Computed values

According to ωB97X-D3(BJ), gaseous pyrazole has a bond distance d(C–H) of 1.079 Å, a C-C bond length (min.) of 1.375 Å, a length of the longest carbon–carbon bond of 1.413 Å, a smallest nitrogen-carbon bond distance of 1.324 Å, a length of the longest N–C bond of 1.352 Å and an interatomic distance d(N-N) of 1.339 Å. At the ωB97X-D3(BJ) level, gaseous CF3CF=CH2⁺ (doublet, cation of: 2,3,3,3-tetrafluoropropene) shows a bond distance d(C–H) of 1.088 Å, a C-C bond length (min.) of 1.408 Å, a length of the longest carbon–carbon bond of 1.552 Å, a smallest carbon-fluorine bond distance of 1.269 Å and a length of the longest C–F bond of 1.321 Å. At the ωB97X-D3(BJ) level, gaseous NMe2⁺ (triplet, cation of: dimethylaminyl radical) (remark: a ground state's spin is unsure; the ion is taken intact, though it has a lower isomer) shows a bond distance d(C–H) of 1.101 Å and a bond distance d(C–N) of 1.397 Å. At the ωB97X-D3(BJ) level, gaseous HC3N⁻ (doublet, anion of: cyanoacetylene) shows a bond distance d(C–H) of 1.097 Å, a C-C bond length (min.) of 1.289 Å, a length of the longest carbon–carbon bond of 1.385 Å and a bond distance d(C–N) of 1.169 Å. At the r2SCAN level, N on C's site with added H near the interface of SiO2 on 4H-SiC(11-20) (2.4 Å into the 4H-SiC from interface 1) (remark: one site in one model; the passivant doesn't stay bonded at the defect; this method missed its lab check) shows a C-H bond length, charge state 0 of 1.094 Å, an ω$_{e}$ of the C-H stretch, charge state 0 of 3016 cm⁻¹, an anharmonic C–H stretching frequency, charge state 0 of 2881 cm⁻¹, a harmonic C-D stretch wavenumber at charge state 0 of 2214 cm⁻¹ and an anharmonic C-D stretching frequency, charge state 0 of 2141 cm⁻¹. At the ωB97X-D3(BJ) level, gaseous imidazole⁺ (doublet, cation of: imidazole) shows a bond distance d(C–H) of 1.083 Å, a bond distance R(C-C) of 1.456 Å, a smallest carbon-nitrogen bond distance of 1.324 Å, a length of the longest C–N bond of 1.385 Å and a bond distance d(N–H) of 1.013 Å. At the ωB97X-D3(BJ) level, gaseous Cp⁺ (triplet, cation of: cyclopentadienyl radical) shows a bond distance d(C–H) of 1.082 Å and a bond distance R(C-C) of 1.419 Å. At the ωB97X-D3(BJ) level, gaseous CH2OH⁻ (singlet, anion of: hydroxymethyl radical) (remark: the ion is at best metastable) shows a bond distance d(C–H) of 1.110 Å, a d(C–O) of 1.506 Å and a bond distance d(O–H) of 0.954 Å. According to ωB97X-D3(BJ), gaseous EtPO3H2 (name: ethylphosphonic acid) has a bond distance d(C–H) of 1.100 Å, an interatomic distance d(C-C) of 1.530 Å, a bond distance d(C–P) of 1.789 Å, a smallest phosphorus-oxygen bond distance of 1.469 Å, a length of the longest P–O bond of 1.603 Å and a bond distance d(O–H) of 0.967 Å. At the ωB97X-D3(BJ) level, gaseous Et2S2 (name: diethyl disulfide) shows a bond distance d(C–H) of 1.101 Å, a bond distance R(C-C) of 1.521 Å, a bond distance d(C–S) of 1.812 Å and an interatomic distance d(S-S) of 2.028 Å. According to ωB97X-D3(BJ), gaseous Et2S2⁺ (doublet, cation of: diethyl disulfide) has a bond distance d(C–H) of 1.100 Å, a bond distance R(C-C) of 1.524 Å, a bond distance d(C–S) of 1.813 Å and an interatomic distance d(S-S) of 1.965 Å. According to ωB97X-D3(BJ), gaseous CH2=C=CH2 (name: allene) has a bond distance d(C–H) of 1.085 Å and a bond distance R(C-C) of 1.302 Å. At the ωB97X-D3(BJ) level, gaseous CH2SH⁻ (singlet, anion of: sulfanylmethyl radical) shows a bond distance d(C–H) of 1.095 Å, a d(C–S) of 1.756 Å and a bond distance d(S–H) of 1.381 Å. At the ωB97X-D3(BJ) level, gaseous 1,3-C4H6⁺ (doublet, cation of: 1,3-butadiene) shows a bond distance d(C–H) of 1.086 Å, a C-C bond length (min.) of 1.382 Å and a length of the longest carbon–carbon bond of 1.404 Å. According to ωB97X-D3(BJ), gaseous tBuCl (name: tert-butyl chloride) has a bond distance d(C–H) of 1.100 Å, a bond distance R(C-C) of 1.526 Å and a bond distance d(C–Cl) of 1.815 Å. According to ωB97X-D3(BJ), gaseous EtCOOH (name: propionic acid) has a bond distance d(C–H) of 1.092 Å, a C-C bond length (min.) of 1.508 Å, a length of the longest carbon–carbon bond of 1.521 Å, a smallest carbon-oxygen bond distance of 1.203 Å, a length of the longest C–O bond of 1.353 Å and a bond distance d(O–H) of 0.968 Å. According to ωB97X-D3(BJ), gaseous Cp⁻ (singlet, anion of: cyclopentadienyl radical) has a bond distance d(C–H) of 1.086 Å and a bond distance R(C-C) of 1.411 Å. According to r2SCAN, a Si dangling bond (backed by two Ge and one O) with added CH3 near the interface of HfO2/SiO2 on Si0.75Ge0.25(001) strained to Si (0.4 Å into the Si0.75Ge0.25 from interface 4, the lower (001) face of Si0.75Ge0.25 against SiO2) (remark: one site in one model; this method missed its lab check) has a C-H bond length, charge state 0 of 1.094 Å, an ω$_{e}$ of the C-H stretch, charge state 0 of 3058 cm⁻¹, an anharmonic C–H stretching frequency, charge state 0 of 2941 cm⁻¹, a harmonic C-D stretch wavenumber at charge state 0 of 2245 cm⁻¹ and an anharmonic C-D stretching frequency, charge state 0 of 2182 cm⁻¹. At the ωB97X-D3(BJ) level, gaseous pyridine shows a bond distance d(C–H) of 1.085 Å, a bond distance R(C-C) of 1.389 Å and a bond distance d(C–N) of 1.332 Å. According to ωB97X-D3(BJ), gaseous Et2S (name: diethyl sulfide) has a bond distance d(C–H) of 1.101 Å, a bond distance R(C-C) of 1.524 Å and a bond distance d(C–S) of 1.806 Å. At the ωB97X-D3(BJ) level, gaseous HC3N⁺ (doublet, cation of: cyanoacetylene) shows a bond distance d(C–H) of 1.080 Å, a C-C bond length (min.) of 1.232 Å, a length of the longest carbon–carbon bond of 1.342 Å and a bond distance d(C–N) of 1.176 Å. At the ωB97X-D3(BJ) level, gaseous CH2=C=O⁺ (doublet, cation of: ketene) shows a bond distance d(C–H) of 1.088 Å, an interatomic distance d(C-C) of 1.384 Å and a bond distance d(C–O) of 1.121 Å.